Computed values

Cd2HgSe3 (space group Cc, #9) (+1.5% biaxial strain in the (001) plane) was studied in r2SCAN, where its first-shell Hg bond distance (max.) equals 2.698 Å and its strain component in the direction normal to (001) equals -1.348 %.
La4Se3Sn (space group I4/mmm, #139) (+1.6% uniaxial strain along [100]) was studied in HISS, where its calculated VBM–CBM gap equals 0.00 eV.
Au4Rb4SSe3 (space group Imm2, #44) was studied in r2SCAN, where its mh* (harmonic average over directions) equals 0.860 m_e, its maximum phonon frequency at Γ (simulation cell) equals 321.0 cm-1 and its mixing enthalpy with respect to Cmcm RbAuS and Cmcm RbAuSe equals 1.248 meV per atom.
GeHgS (space group P3m1, #156) (-2.4% biaxial strain in the (0001) plane) was studied in LDA, where its lowest zone-center optical phonon frequency (negative if imaginary) equals 17.85 cm-1.
Within vdW-DF-cx, Na2CoO2 (space group R-3m) (remark: doubtful: it includes the strain energy of another functional's geometry) is found to have an E_form of -0.95 eV per atom.
Within PBEsol, CsSn4Bi3 (space group P4/mmm) is found to have an average volume per atom of 36.3 A^3/atom.
Ag2La (space group I4/mmm, #139) was studied in MS2 (remark: doubtful: it includes the strain energy of another functional's geometry), where its E_form equals -0.20 eV per atom.
Within PBEsol, Co3Ir3MoTi (space group P-4m2, #115) is found to have a density of states N(E) averaged over approximately EF ± 0.2 eV of 0.676 states/eV per atom, a G_VRH of 170.9 GPa, a polycrystalline Young's modulus (Hill) of 430.6 GPa, an elastic stiffness constant C11 of 473.1 GPa, an elastic stiffness constant C12 of 218.2 GPa and an elastic stiffness constant C13 of 210.1 GPa.
Within PBEsol, Lu2O2S (space group P6_3/mmc, #194) is found to have an E_form of -3.22 eV per atom.
BaLa2O4 (space group Fd-3m, #227) was studied in MACE-MPA-0+D3(BJ) (machine-learned potential), where its G_VRH equals 27.76 GPa, its polycrystalline Young's modulus (Hill) equals 75.53 GPa, its elastic stiffness constant C11 equals 112.4 GPa, its elastic stiffness constant C12 equals 79.15 GPa, its elastic stiffness constant C44 equals 39.12 GPa and its VRH Poisson's ratio equals 0.360.
Within r2SCAN, CsTe2Y (space group R3m, #160) is found to have an E_form of -1.67 eV per atom.
B4Ga3P7 (space group I-4m2, #119) (-3% biaxial strain in the (100) plane, other dimensions held) was studied in r2SCAN+D4, where its strain energy per atom equals 29.85 meV per atom and its mean biaxial stress (tension positive) equals -11.38 GPa.
BrCl2In (space group P1, #1) was studied in rVV10, where its lowest zone-center optical phonon frequency (negative if imaginary) equals 57.20 cm-1.
La2Li3MgPd4 (space group C222, #21) was studied in r2SCAN, where its density of states N(E) averaged over approximately EF ± 0.4 eV equals 0.401 states/eV per atom and its maximum phonon frequency at Γ (simulation cell) equals 401.9 cm-1.
Bi2CaZr (space group R-3m, #166) (-2.4% uniaxial strain along [1-100]) was studied in PBEsol (remark: without LO-TO splitting), where its highest phonon wavenumber at q = 0 (without LO–TO splitting) equals 185 cm-1.
Within r2SCAN, BaIr2Ni (space group R3m, #160) is found to have an average volume per atom of 22.6 A^3/atom.